| formula | space group | theory | electron effective mass [m_e] |
|---|---|---|---|
| triclinic Mg(CH₂N₅)₂·4H₂O | P1̄, No. 2 | r2SCAN+rVV10 | 4.30 |
| monoclinic KPu(AsO₄)₂ | C2/m, No. 12 | r2SCAN meta-GGA | 25.00 |
| rhombohedral Ra₂LaWO₆ | R3̄m, No. 166 | r2SCAN+U | 1.50 |
| monoclinic Cs₂PbI₄ | C2/m, No. 12 | r2SCAN+rVV10 | 0.57 |
| monoclinic Ca₃B₂N₄ | C2/m, No. 12 | r2SCAN meta-GGA | 1.10 |
| UHCl2 | P63/mmc | r2SCAN+rVV10 | 3.00 |
| tetragonal ZnNi₂F₆ | P4₂/mnm, No. 136 | r2SCAN+U | 0.53 |
| hexagonal LaScO₃ | P6₃/mmc, No. 194 | r2SCAN meta-GGA | 1.00 |